Calculated properties

According to rev-vdW-DF2, MoBr4(ads) → MoBr3(ads) + Br(ads) on Mo3Si(110) (Si termination, I precoverage 5.9 nm⁻²) (cell cross-section 1.35 nm^2) has a Mo-Br distance in the transition state (breaking bond) of 3.79 Å, a magnitude of the transition state's imaginary frequency (rigid slab) of 10 cm-1, a net Bader charge on the adsorbate in the transition state of -0.33 e and a zero-point correction to the forward barrier of 0.00 eV.

According to DFT (r2SCAN), interstitial O near the interface of HfO2/SiO2 on Si(001) (1.9 Å into the amorphous HfO2 from interface 2, the first interface of SiO2 with HfO2, bonded to 2 Hf + 1 O at charge 0, bonded to 3 Hf at charge -2, Fermi level at the VBM of Si, against O2 molecules) (remark: one site in one model; not checked against measurements) has a formation energy (charge 0) of 0.34 eV and a formation energy (charge -2) of -3.16 eV.

At the r2SCAN on HSE06 geometries level, the Al_C-Be_C complex in cubic diamond (carbon) (charge 0, spin 1/2, about Cs symmetry, nucleus: C with 4 C at 1.53 to 1.55 Å, 2.41 Å from the atom with the most spin) (remark: in a test radical the isotropic part was over 25% off the all-electron value) shows an isotropic ¹³C hyperfine coupling a of 17.1 MHz and an axial ¹³C hyperfine coupling b (A∥ = a + 2b) of 4.23 MHz.

At the DFT-PBEsol level, layered hexagonal (held flat) Al0.75Sc0.25N with As on 2.08% of the anion sites (stress-free, one quasi-random Al36Sc12N47As cell) (remark: not checked against measurements) shows a lattice constant a of 3.412 Å and a lattice constant c of 4.302 Å.

At the DFT (r2SCAN) level, N on S's site next to Ta on W's site in 2H-WS2 [P63/mmc] (2H polytype, at the measured lattice, charge 0, Cs symmetry, atom: the defect's N, with 2 W and 1 Ta as neighbours) shows a single-atom (Einstein) wavenumber (stiffest axis, with all other atoms held) of 617 cm-1, a single-atom (Einstein) wavenumber (middle axis, with all other atoms held) of 594 cm-1 and a single-atom (Einstein) wavenumber (softest axis, with all other atoms held) of 575 cm-1.

According to r2SCAN on HSE06 geometries, interstitial Rh in wurtzite GaN [P63mc] (charge +1, spin 1, about C3v symmetry, nucleus: Ga with 4 N at 1.94 to 1.96 Å, 3.95 Å from the atom with the most spin, mean of 3 alike) (remark: the isotropic part lacks core polarization; in a test radical the isotropic part was over 25% off the all-electron value) has an isotropic ⁶⁹Ga hyperfine coupling a of 26.1 MHz and an axial ⁶⁹Ga hyperfine coupling b (A∥ = a + 2b) of 2.42 MHz.

According to harmonic transition-state theory on RPBE//rev-vdW-DF2, the reaction Cu(hfac)(vtms)* → Cu(hfac)* + vtms* on Al-terminated θ-CuAl2(001) precovered with 13.7 H per nm² (1.83 nm² cell, hfac: hexafluoroacetylacetonate, vtms: vinyltrimethylsilane, SiC5H12) (remark: the surface itself rearranges; the layer rearranges into a higher form than its reference, and a lower one may exist; it may split as it lands; the barrier may be far too high, as the path may not begin at the reactant's lowest pose; the saddle has no imaginary mode on a rigid slab; may include a further rebuilding of the surface; may be too fast, as any rise to the separated fragments isn't counted; further bonds break past the saddle) has a log10 of the forward rate constant in s⁻¹ (200 °C) of -7.5, a log10 of the forward rate constant in s⁻¹ (300 °C) of -4.0 and a log10 of the forward rate constant in s⁻¹ (400 °C) of -1.5.

According to TASK, N on Si's site with added H near the interface of SiO2 on Si0.75Ge0.25(001) strained to Si (2.4 Å into the Si0.75Ge0.25 from interface 1) (remark: one site in one model; includes a wider rearrangement of the stack; the same calculation in HSE06 missed its lab check) has a transition level above valence band of Si0.75Ge0.25 (0/-1) of 0.53 eV.

At the hybrid DFT (HSE06) level, Co on Si's site in zinc-blende SiGe [F-43m] (an ordered alloy, charge 0, spin 1/2, about C3v symmetry, nucleus: Si with 4 Ge at 2.39 to 2.40 Å, 7.84 Å from the atom with the most spin, mean of 3 alike) (remark: may be spin-contaminated; the isotropic part lacks core polarization) shows a principal ²⁹Si hyperfine value (smallest in size) of -3.46 MHz, a principal ²⁹Si hyperfine value (middle in size) of -3.57 MHz and a principal ²⁹Si hyperfine value (largest in size) of -4.37 MHz.

At the rev-vdW-DF2//r2SCAN+rVV10 level, the reaction Zr* + 4 F* + Si(CH3)3(OCH3)(g) → Zr vacancy + ZrF3(OCH3)(g) + SiF(CH3)3(g) at a top Zr atom (originally bonded to 6 F) on amorphous-state ZrF4 (1.39 nm^2 surface supercell) (remark: r2SCAN+rVV10 missed its lab check on which materials etch; one site of one small amorphous model) shows an overall reaction energy per atom removed of 2.23 eV.

At the RPBE on rescaled r2SCAN geometries level, a single C atom inserted into amorphous Ti35Al15N50 (mean of the supercells, without zero-point correction) (remark: not checked against measurements; the glass itself settled at a saddle, which makes this unsure; an unconverged hop may be higher; for H in metallic glasses such barriers are mostly above the measured ones; a learned potential made the glass) shows an activation energy of permeation (per atom, from diamond) of 2.71 eV.

At the r2SCAN+rVV10 level, the ligand transfer F* + HCOOH → HCOO* + HF, which hands HCOO to a top Hf atom (originally bonded to 6 F) on amorphous-state HfF4 (1.39 nm^2 surface supercell) (remark: one site of one small amorphous model) shows a length of the new O-Hf bond in the product of 2.10 Å.

According to DD-PBE0 on HSE06 geometries, the Au_Si defect in 4H-silicon carbide (4H polytype, charge -2, spin 1/2, on the hexagonal site of Si, about Cs symmetry, nucleus: Si with 4 C at 1.80 to 1.90 Å, 3.12 Å from the atom with the most spin, mean of 2 alike) has a net spin on the atom (in its Voronoi cell) of 0.005 electrons.

At the r2SCAN+rVV10 level, a shorted capacitor of monoclinic (P21/c) HfO2 (001) between RuAl(110) electrodes (8 cation planes thick, clamped to the polar phase's lattice, twofold axis a along the polar phase's long axis, CsCl-type RuAl strained to fit the film, abrupt single-domain model, at the narrower of its two interfaces) (remark: not checked against measurements) shows an areal density of contacts from the film's O to the electrode's Al of 5.1 per nm², a shortest length of contacts from the film's O to the electrode's Al of 1.81 Å, a mean length of contacts from the film's O to the electrode's Al of 1.87 Å, an areal density of contacts from the film's O to the electrode's Ru of 7.6 per nm², a shortest length of contacts from the film's O to the electrode's Ru of 2.18 Å and a mean length of contacts from the film's O to the electrode's Ru of 2.26 Å.

At the hybrid DFT (HSE06) level, the Ni_Ga defect in cubic gallium phosphide (ground-state configuration in each charge state) (remark: the spin is unsure; not checked against measurements) shows a transition level above the valence band top at a hydrostatic volume change of -1.5% (0/-1) of 0.369 eV, a transition level above the valence band top at a hydrostatic volume change of +1.5% (0/-1) of 0.338 eV, a transition level above the valence band top at -2% biaxial strain in the (001) plane in the most favourable orientation (0/-1) of 0.271 eV, a transition level above the valence band top at +2% biaxial strain in the (001) plane in the most favourable orientation (0/-1) of 0.153 eV, a transition level above the valence band top at -1% strain under uniaxial stress along [110] in the most favourable orientation (0/-1) of 0.285 eV and a transition level above the valence band top at +1% strain under uniaxial stress along [110] in the most favourable orientation (0/-1) of 0.281 eV.

At the LAK on r2SCAN geometries level, an In atom (bonded to 6 O; 3.16 Å from the defect) at interstitial H (charge +1; as a hydroxyl; nearest metals Ga at 2.5 Å, In at 2.7 Å, In at 2.7 Å, Ga at 2.8 Å and In at 3.1 Å) in amorphous ternary oxide containing indium and gallium in a mole ratio of 1 to 1 (remark: such values missed their lab check, which had only other elements; a learned potential made the glass) shows a quadrupole coupling C_Q of ¹¹⁵In of -140 MHz.

At the optB88-vdW on rev-vdW-DF2 geometries level, an ordered monolayer of the thiol C12H26S (R-SH → RS* + ½ H2, R = dodecyl) on clean TiC(100) surface (Γ = 4.29 molecules nm⁻², 2/cell) (remark: not checked against measurements) shows a reaction energy per molecule (from the uncoated surface and the gas, negative if favourable) of -2.07 eV.

According to HSE06 on r2SCAN geometries, Li_i at the 90° In-core Shockley partial in cubic indium phosphide (InP) [F-43m] (Burgers vector 1/6⟨112⟩, line along ⟨110⟩, glide plane (111), core structure: glide set, with the double-period reconstruction, one defect per 16.7 Å of line) (remark: not checked against measurements) has a most stable charge state (at the core, Fermi level 64% of the way up the gap) of 1 e and a most stable charge state (in the bulk, Fermi level 64% of the way up the gap) of 1 e.

According to DFT (r2SCAN), the Ge_Ru defect in cubic ruthenium monosilicide (RuSi) [Pm-3m] has a Bader charge of Ge of -0.12 e, a magnetic moment of Ge of 0 μB, a relaxation volume of 6.5 Å³, a shortest Ge-Si distance of 2.60 Å and a shortest Ge-Ru distance of 2.90 Å.

At the DD-PBE0 on HSE06 geometries level, the Hf_Al-Hf_Al complex in alpha-aluminum oxide [R-3c] (charge 0, spin 1, about Ci symmetry, nucleus: O with 3 Al at 1.83 to 1.98 Å and 1 Hf at 2.08 Å, 2.08 Å from the atom with the most spin, mean of 2 alike) (remark: the ground state is unsure; the sign means little, as η is near 1) shows a quadrupole coupling eQVzz/h of ¹⁷O of -2.04 MHz.

At the transition-state theory on r2SCAN+rVV10 level, Zn/Ag(100), single adatom at a close-packed step (remark: this method missed its lab check on barriers; the prefactor is assumed, and may be tenfold off) shows a rate per path of descending the step by exchange (25 °C) of 1.2e+06 s⁻¹, a rate per path of descending the step by exchange (100 °C) of 2.4e+07 s⁻¹, a rate per path of descending the step by exchange (250 °C) of 7.8e+08 s⁻¹ and a rate per path of descending the step by exchange (400 °C) of 5.3e+09 s⁻¹.

According to one-shot HSE06 on r2SCAN+rVV10 orbitals and geometries, a freestanding (101)-oriented ZrO2 thin film 8 cation layers thick, cut from the ferroelectric orthorhombic Pca2_1 phase (top and bottom surfaces each with 1 adsorbed H2O per 37 Å² cell, polar direction c) (remark: not checked against measurements; it may have no barrier to the lower form; sensitive to the arrangement of H; only metastable; the k-mesh can miss a band edge) has an electron affinity (from the bulk band edge, polarization's negative face) of 2.93 eV.

At the G0W0@r2SCAN + r2SCAN relaxation energies level, the Ru_Ti defect in rhombohedral BTO (remark: less sure for a partly filled d or f shell; a charge may not be stable; the host's gap is unsure; a doubtful quasiparticle; not converged with the cell's size; not checked against measurements) shows a transition level above valence band (+4/+3) of 0.24 eV.

At the TASK level, interstitial O near the interface of SiO2 on the polar faces of 4H-SiC (model 3) (0.3 Å into the 4H-SiC from interface 1, the Si face, (0001), of 4H-SiC against SiO2, bonded to 2 Si at charge 0, bonded to 2 Si at charge -2) (remark: one site in one model; a metastable level in HSE06; the defect moves or rebonds away from this site; its depth differs with its charge; the same calculation in HSE06 missed its lab check) shows a transition level above valence band of 4H-SiC (0/-1) of 0.84 eV.